Simulation summary

- CTi3O8 (R3m, rhombohedral): r²SCAN directionally averaged hole effective mass (harmonic mean) 1.780 m0
- ZrSiC2 (R3m, rhombohedral): PBEsol directionally averaged hole effective mass (harmonic mean) 0.892 m0
- Ge5SiN8 (Pm): PBEsol (remark: doubtful) directionally averaged hole effective mass (harmonic mean) 6.763 m0
- Ba2LaSbO6 (R-3), -2% biaxial strain in the (0001) plane: r²SCAN (remark: doubtful) directionally averaged hole effective mass (harmonic mean) 7.151 m0